First-principles data

| Formula | Space group | Case | Method | Result |
|---|---|---|---|---|
| Ga3Se2S | P3m1 | P = 4 GPa | HSE06+D3 | theoretical energy band gap 1.60 eV |
| Hf2Mn3Fe | R-3m | - | OFR2 | D(E) averaged from about 0.2 eV below to about 0.2 eV above EF 0.784 states/eV per atom; near-EF spin polarization 25.35 %; maximum site-projected spin moment 1.696 μ_B |
| Ni4Ru3Al | Pmmm | - | rMS-RPBEl | D(E) averaged from about 0.2 eV below to about 0.2 eV above EF 1.123 states/eV per atom |
| Cu2NbVO6 | R3 | - | HSE06 hybrid DFT | theoretical lowest direct bandgap 1.960 eV |